Computed values

According to PET-OMat-S (machine-learned potential), the (11-20) surface of RbNaHg2Br6 [R-3] (10.7 Å film) (remark: doubtful: the cells may differ in a second way, such as a distortion that only some of them made, so their differences needn't come from the stated change) has a surface energy of 0.02 J/m2.